{"compound": "unsupported 8-cation-layer Hf₀.₅Zr₀.₅O₂ (011) slab cleaved from the centrosymmetric orthorhombic Pbcn phase", "system": "Miller indices referred to a 4.9 × 5.7 × 5.2 Å cell, alternating Hf and Zr planes, 2 H₂O adsorbed per 38 Å² cell on each surface", "method": "LDA on r²SCAN+rVV10 geometries", "remark": "the same calculation in r2SCAN+rVV10 missed its lab check; it may have no barrier to the lower form; only metastable", "E_surf (mean of both faces, relative to the crystal and free H2O at 0 K) [J/m^2]": 0.21, "adsorption energy per H₂O relative to the bare film (negative if favorable) [eV]": -1.866}
{"compound": "freestanding (211)-oriented antipolar Pbca HfO₂ thin film with a thickness of 5 cation layers", "system": "HF adsorbed on both surfaces at 3 per 89 Å² each, indexed to lattice parameters 10.0, 5.2 and 5.0 Å", "method": "r²SCAN+rVV10", "remark": "not checked against measurements", "E_surf (mean of both faces, relative to the crystal and free HF at 0 K) [J/m^2]": 0.44, "ΔE vs. bulk m-phase (P21/c) and free HF at 0 K [meV per cation]": 148.0, "E_rel of the parent crystal (reference: bulk monoclinic P21/c) [meV per cation]": 24.0, "adsorption energy per HF relative to the bare film (negative if favorable) [eV]": -2.224}